Calculated properties

## tetragonal Ge2 In1 Y2 [P4/mbm, no. 127]
DFT (r2SCAN) results
position of the reflectivity dip: 540 nm
reflectance at the dip minimum: 49 %

## tetragonal Au1 Pd2 Ti1 [P4/mmm, no. 123]
DFT (r2SCAN) results
position of the reflectivity dip: 530 nm
reflectance at the dip minimum: 52 %

## hexagonal In3 La3 Rh1 Si2 [P-62m, no. 189]
DFT (r2SCAN) results
position of the reflectivity dip: 540 nm
reflectance at the dip minimum: 49 %

## tetragonal Ag1 La2 Ni1 [P4/mmm, no. 123]
DFT (r2SCAN) results
position of the reflectivity dip: 420 nm
reflectance at the dip minimum: 44 %

## monoclinic ordered Sc3AsTe1.5S0.5 [C2/m, no. 12]
DFT (r2SCAN) results
position of the reflectivity dip: 490 nm
reflectance at the dip minimum: 29 %

## rock salt lanthanum monosulfide [Fm-3m, no. 225]
r2SCAN+rVV10 results
position of the reflectivity dip: 510 nm
reflectance at the dip minimum: 16 %

## orthorhombic Ge2 Ru1 Y1 [Immm, no. 71]
DFT (r2SCAN) results
position of the reflectivity dip: 480 nm
reflectance at the dip minimum: 40 %

## tetragonal Bi1 In1 Y1 [I4/mmm, no. 139]
r2SCAN+rVV10 results
position of the reflectivity dip: 410 nm
reflectance at the dip minimum: 49 %

## cubic Cd1 Ni4 Sc1 [F-43m, no. 216]
DFT (r2SCAN) results
position of the reflectivity dip: 410 nm
reflectance at the dip minimum: 43 %

## tetragonal Al4 Au2 Ge1 La1 [P4/nmm, no. 129]
DFT (r2SCAN) results
position of the reflectivity dip: 650 nm
reflectance at the dip minimum: 47 %

## orthorhombic Bi4 La1 Y3 [Cmmm, no. 65]
r2SCAN+rVV10 results
position of the reflectivity dip: 490 nm
reflectance at the dip minimum: 40 %

## tetragonal Au1 Cu1 Pt1 Sc1 [I-4m2, no. 119]
DFT (r2SCAN) results
position of the reflectivity dip: 720 nm
reflectance at the dip minimum: 52 %